First-principles data

compound  system  functional  remark  mean adsorption energy per N atom (N taken from gaseous NH3 minus 3/2 H2, negative if exothermic) [eV]
layer of N adatoms on Si-terminated ZrSi2(021)  axes c < a < b, 4.9 N atoms/nm²  RPBE on rescaled rev-vdW-DF2 geometries  the same calculation in rev-vdW-DF2 missed its lab check on pure metals  0.34